{"formula": "CuGa3Sr4", "sg": "Pmm2, no. 25", "xc": "r²SCAN", "volume [Å³ per atom]": 30.5}
{"formula": "LaYPd5Si2", "sg": "P4/mmm", "xc": "r²SCAN", "volume [Å³ per atom]": 17.8}
{"formula": "Ti2MoIr", "sg": "P4/mmm", "xc": "r²SCAN", "volume [Å³ per atom]": 15.1}
{"formula": "Sc3Cu8", "sg": "C2/m", "xc": "r²SCAN", "volume [Å³ per atom]": 14.1}